Calculated properties

Within DFT (LDA), the (110) surface of AgI [Fm-3m] (6.3 Å film) is found to have an EA of 4.80 eV.

A (100) slab of RbAuI₃ (rubidium gold iodide) [C2/m] (thickness t = 5.9 Å) was studied in DFT-PBEsol, where its EA equals 4.23 eV.